Formula & Symmetry & Method & Remark & Result \\
\hline
CaCd4O5 & P-6m2 & Boltzmann equation in the hybrid HSE06 & - & HSE06 Boltzmann-transport lattice thermal conductivity anisotropy (highest/lowest direction) at 300 K 1.53; HSE06-BTE phonon thermal conductivity at 300 K, minimised over all directions 9.24 W/(m K); HSE06-BTE average phonon linewidth normalized by frequency at 300 K 3.38 %; average lattice thermal conductivity at 300 K (HSE06) 10.9 W/(m K) \\
CdNi$_{2}$TeO$_{6}$ & No. 146 & Boltzmann equation in the hybrid HSE06 & without scattering by spins & HSE06 Boltzmann-transport lattice thermal conductivity anisotropy (highest/lowest direction) at 300 K 1.06; HSE06-BTE phonon thermal conductivity at 300 K, minimised over all directions 5.42 W/(m K); average lattice thermal conductivity at 300 K (HSE06) 5.62 W/(m K) \\
BaZrTe$_{3}$ & No. 62 & Boltzmann equation in the hybrid HSE06 & k-mesh untested & HSE06 Boltzmann-transport lattice thermal conductivity anisotropy (highest/lowest direction) at 300 K 2.93; lowest principal lattice thermal conductivity κ$_{lat}$ at T = 300 K with the HSE06 hybrid functional 0.68 W/(m K); orientationally averaged κ$_{ph}$ at T = 300 K from the BTE with HSE06 force constants 1.17 W/(m K) \\
SrV$_{4}$O$_{9}$ & No. 85 & Boltzmann equation in the hybrid HSE06 & without scattering by spins & HSE06 Boltzmann-transport lattice thermal conductivity anisotropy (highest/lowest direction) at 300 K 2.72; HSE06-BTE phonon thermal conductivity at 300 K, minimised over all directions 2.87 W/(m K); average lattice thermal conductivity at 300 K (HSE06) 6.16 W/(m K) \\
spinel CoCr2O4 & Fd-3m & Boltzmann equation in the hybrid HSE06 & without scattering by spins & HSE06 Boltzmann-transport lattice thermal conductivity anisotropy (highest/lowest direction) at 300 K 1.00; HSE06-BTE phonon thermal conductivity at 300 K, minimised over all directions 54.60 W/(m K); average lattice thermal conductivity at 300 K (HSE06) 54.6 W/(m K) \\
GdNbO$_{4}$ & No. 15 & Boltzmann equation in the hybrid HSE06 & without scattering by spins & HSE06 Boltzmann-transport lattice thermal conductivity anisotropy (highest/lowest direction) at 300 K 1.36; HSE06-BTE phonon thermal conductivity at 300 K, minimised over all directions 3.51 W/(m K); orientationally averaged κ$_{ph}$ at T = 300 K from the BTE with HSE06 force constants 4.24 W/(m K); directionally averaged HSE06 κ$_{L}$ at 300 K with 50 nm grains 2.9 W/(m K) \\
MgZn$_{4}$Te$_{5}$ & No. 156 & Boltzmann equation in the hybrid HSE06 & - & HSE06 Boltzmann-transport lattice thermal conductivity anisotropy (highest/lowest direction) at 300 K 1.57; HSE06-BTE phonon thermal conductivity at 300 K, minimised over all directions 7.40 W/(m K); HSE06-BTE average phonon linewidth normalized by frequency at 300 K 1.00 %; average lattice thermal conductivity at 300 K (HSE06) 10.2 W/(m K) \\
ThHf$_{2}$N$_{4}$ & No. 63 & Boltzmann equation in the hybrid HSE06 & k-mesh untested & HSE06 Boltzmann-transport lattice thermal conductivity anisotropy (highest/lowest direction) at 300 K 1.67; lowest principal lattice thermal conductivity κ$_{lat}$ at T = 300 K with the HSE06 hybrid functional 7.10 W/(m K); orientationally averaged κ$_{ph}$ at T = 300 K from the BTE with HSE06 force constants 8.73 W/(m K) \\